Q: What does ωB97M-V//r²SCAN+rVV10 give for the reaction Al(C2H5)2* + F* → Al vacancy + AlF(C2H5)2(g) at a top Al atom (originally bonded to 4 F and 2 O) on amorphous AlOF (in a rebuilt form of the surface, 1.39 nm² cell) (remark: not checked against measurements; a state may be metastable; one site of one small amorphous model)?
A: The energy to desorb the etch product is 4.23 eV.

Task: estimate the optB88-vdW//rev-vdW-DF2 result for *SiCl2SiCl3 → *SiCl3 + *SiCl2 on the Si-terminated (10-12) facet of TaSi2 (remark: the same calculation in rev-vdW-DF2 missed its lab check).
Answer: ETS − EIS, with the adsorbed reactant as initial state 0.61 eV

Task: estimate the r²SCAN-D4//ωB97X-D3(BJ) result for the gas-phase dissociative ionization e⁻ + SiH(NEt2)2 → Si(NEt2)2⁺ + H + 2 e⁻ (remark: not checked against measurements).
Answer: minimum energy thermochemically required for the reaction at 0 K 8.92 eV

Q: What does RPBE//rev-vdW-DF2 give for the dissociation of cyclo[CH(O)CH2CH2CHCHCH]* into chd* and O* on the Mo(110) surface (chd: 1,3-cyclohexadiene)?
A: The ETS − EIS, with the adsorbed reactant as initial state is 0.34 eV.

Q: What does optB88-vdW//r²SCAN+rVV10 give for a full inhibitor layer of imidazole (bound by imidazole → C3H3N2* + ½ H2) on clean Cu(111) (supercell area 1.48 nm², surface density 6.1 molecules per nm²) (remark: r2SCAN+rVV10 missed its lab check on layers' densities and losses)?
A: The mean ΔE_rxn per molecule is -0.40 eV and the reaction energy for reinstating the most weakly bound molecule in the layer is -0.14 eV.

Task: estimate the HSE06 ΔSCF on r²SCAN+rVV10 geometries result for a C atom (in a molecule with no bond to the surface; bonded to 3 H and C; one of 2 alike) of intact adsorbed 3-hexyne on OH-terminated α-cristobalite SiO2(101) bearing 4.9 single Si–OH groups per square nanometer (adsorbed at a surface density of 0.61 × 10¹⁴ per cm²) (remark: its lab check passed, but had no case like this).
Answer: binding energy Eb of the carbon 1s level with respect to the vacuum level of the surface without adsorbates (calibrated to one measured line) 290.15 eV

Task: estimate the r²SCAN result for rock salt Al0.75Sc0.25N with Y on 8.33% of the cation sites (stress-free, one quasi-random Al32Sc12Y4N48 cell) (remark: not checked against measurements).
Answer: a-axis lattice parameter 4.266 Å

Task: estimate the GGA-PBEsol result for HfO2 (P21/c, monoclinic) (monoclinic baddeleyite phase, a < b < c, β = 100°, sheared on the (110) plane in the [001] direction, other stresses relaxed to zero) (remark: not checked against measurements).
Answer: engineering shear strain γ at the ideal shear strength 15.8 %